Simulation summary

monoclinic HfO2 (space group P21/c), Nb on Hf's site next to Sc on Hf's site, charge 0, atom: Nb with 7 O at 1.88 to 2.28 Å, part of the defect by r2SCAN ΔSCF (remark: such values missed their lab check, which had only other elements) → core-level Nb 3d binding-energy shift (relative to Nb on Hf's site at charge +1) -0.27 eV, initial-state part of the Nb 3d shift (relative to Nb on Hf's site at charge +1) -0.30 eV, final-state (screening) part of the Nb 3d shift (relative to Nb on Hf's site at charge +1) 0.03 eV